Compound & Space group & System & Functional & Remark & a-axis κph within one 100 nm crystallite [W/m-K] & Lattice contribution to the thermal conductivity along b within one grain of size 100 nm [W/m-K] & Grain-interior phonon thermal conductivity parallel to c at 100 nm grain size [W/m-K] \\
\hline
Ag1 Ga1 Mg2 S4 & I-42m, no. 121 & 600 K & r2SCAN & - & 1.3 & 1.3 & 1.1 \\
CaNiP2O7 & P-1 & at 300 K & r²SCAN+U & - & 1.9 & 2.3 & 1.7 \\
S1 Sb2 Te2 & R-3m, no. 166 & 300 K & r²SCAN+rVV10 & - & 1.7 & 1.7 & 0.32 \\
Ba1 Sb2 Sr2 & P-3m1, no. 164 & 600 K & r²SCAN+rVV10 & - & 0.72 & 0.72 & 0.87 \\
calcium scandate (CaSc2O4) & Pnma, no. 62 & 600 K & r2SCAN & - & 2.4 & 5.0 & 2.5 \\
Cu1 La2 O1 P2 & C2/m, no. 12 & 600 K & r2SCAN & - & 1.3 & 2.9 & 1.4 \\
Sc2Se3 & Immm & at 300 K & r2SCAN & - & 5.6 & 5.4 & 2.3 \\
alpha-germanium nitride & - & 600 K & r2SCAN & - & 7.2 & 7.2 & 14 \\
DySI & Pmmn & at 300 K & r²SCAN+rVV10 & - & 2.6 & 2.4 & 0.34 \\
KPrF4 & Pnma & at 600 K & r2SCAN & - & 1.2 & 1.9 & 0.88 \\
In3 Mg2 Mn1 S8 & C2/m, no. 12 & 300 K & r2SCAN & - & 2.1 & 2.7 & 2.3 \\
I1 S8 Si2 Tb3 & C2/c, no. 15 & 600 K & r2SCAN & - & 0.42 & 0.49 & 0.57 \\
Ga3 Ge2 Nb1 O14 Sr3 & P321, no. 150 & 300 K & r2SCAN & - & 1.4 & 1.4 & 2.0 \\
Cd2 Hg1 S3 & Cmc21, no. 36 & 300 K & r²SCAN+rVV10 & - & 0.91 & 0.90 & 1.2 \\
BYF (BaY2F8) & C2/m, no. 12 & 600 K & r2SCAN & - & 1.6 & 1.4 & 1.7 \\
Hg-1223 (Hg-1223) & - & 300 K & r2SCAN & - & 4.0 & 4.0 & 1.1 \\
AgInW2O8 & C2/c & at 600 K & r2SCAN & - & 1.8 & 1.3 & 2.6 \\
CuCrHfS4 & Cm & at 600 K & r2SCAN & - & 0.80 & 2.1 & 1.3 \\
ordered Sr0.75Ca0.25S & Cmmm, no. 65 & 600 K & r²SCAN+rVV10 & - & 2.6 & 2.4 & 3.1 \\
Ba3 S6 U1 V1 & R-3c, no. 167 & 300 K & r²SCAN+rVV10 & - & 1.1 & 1.1 & 1.6 \\
YPSe2S2 & P-1 & at 300 K & r²SCAN+rVV10 & - & 2.0 & 1.7 & 0.49 \\
Cu3 Ge4 Na2 O12 & P-1, no. 2 & 600 K & r2SCAN & - & 2.0 & 1.3 & 1.7 \\
Mn1 N2 Sr1 & P21/c, no. 14 & 300 K & r2SCAN & - & 2.1 & 2.0 & 2.0 \\
TiSb3S8 & R-3m & at 300 K & r²SCAN+rVV10 & metallic, and in good metals electrons carry most of the heat; the lattice part leaves out scattering by electrons, so may be too high & 4.3 & 4.3 & 0.85 \\